Zr2BTe (P63/mmc) by HSE06 => electronic density of states near the Fermi level (within about 0.4 eV) 0.359 states/eV per atom
Hf13Re2Te10 (C2/m), middle pair by r2SCAN+rVV10 => electronic density of states near the Fermi level (within about 0.4 eV) 0.430 states/eV per atom
NiP2 (nickel diphosphide) (Pnnm), substitutional Ag on the Ni site, 25% Ag by PBEsol => electronic density of states near the Fermi level (within about 0.4 eV) 0.355 states/eV per atom
MoVSe2Te2 (P3m1) by r2SCAN => electronic density of states near the Fermi level (within about 0.4 eV) 0.225 states/eV per atom, electron spin polarization in an energy window around EF 16.03 %, highest spin magnetic moment among all atomic sites 1.130 Bohr magnetons
Hf3VIr12 (P4/mmm), substitutional Au on the Ir site (site 2 of 5), 1 in 24 by mBEEF => electronic density of states near the Fermi level (within about 0.4 eV) 0.601 states/eV per atom
NbW3Se4Te4 (P3m1), Bi substituting for W (site 2 of 3), 1 in 9 by OFR2 => electronic density of states near the Fermi level (within about 0.4 eV) 0.382 states/eV per atom
Mn12W2CrFe (Imm2) by PBEsol => electronic density of states near the Fermi level (within about 0.4 eV) 1.367 states/eV per atom, electron spin polarization in an energy window around EF 43.12 %, Voigt–Reuss–Hill shear modulus 100.9 GPa, isotropic Young's modulus in the Voigt–Reuss–Hill (VRH) scheme 267.4 GPa, maximum phonon frequency at Γ (simulation cell) 305.1 cm^-1, highest spin magnetic moment among all atomic sites 2.357 Bohr magnetons
Sc2NiIn (P4/mmm), neutral native Sc interstitial, 32-atom cell by r2SCAN => electronic density of states near the Fermi level (within about 0.4 eV) 0.610 states/eV per atom
Ca4Au3Sb (I4/mmm), neutral Sb vacancy, 32-atom cell by PBEsol => electronic density of states near the Fermi level (within about 0.4 eV) 0.501 states/eV per atom
Ca2AuCu3Ge4 (P-4m2), neutral Cu-on-Ge antisite (site 3 of 3), 30-atom cell by r2SCAN => electronic density of states near the Fermi level (within about 0.4 eV) 0.379 states/eV per atom
Pd3S (Cmcm), Bi substituting for Pd (9-fold site), 1 in 24 by PBEsol => electronic density of states near the Fermi level (within about 0.4 eV) 0.531 states/eV per atom
TaW3S2Se6 (P-6m2), substitutional Sb on the Se site (site 2 of 3), 16.7% Sb by HSE06+D3(BJ) => electronic density of states near the Fermi level (within about 0.4 eV) 0.273 states/eV per atom
Co3Ag2Al3 (C2), neutral Al on the Ag site (next to 2 Ag, 5 Al and 5 Co), 32-atom cell by r2SCAN => electronic density of states near the Fermi level (within about 0.4 eV) 0.402 states/eV per atom, electron spin polarization in an energy window around EF -26.90 %, net magnetic moment of the simulation cell (spin only) 17.41 Bohr magnetons, highest spin magnetic moment among all atomic sites 1.630 Bohr magnetons
Hf3S3Se2Te (P3m1), neutral S on the Te site, 36-atom cell by rVV10 => electronic density of states near the Fermi level (within about 0.4 eV) 0.162 states/eV per atom
CoNi3GeSi3 (Pmm2) by BEEF-vdW => electronic density of states near the Fermi level (within about 0.4 eV) 0.246 states/eV per atom
Pt8ZrSn7 (P-6m2), far pair by PBEsol => electronic density of states near the Fermi level (within about 0.4 eV) 0.424 states/eV per atom, pair interaction energy E_int (negative values indicate attraction) 0.432 eV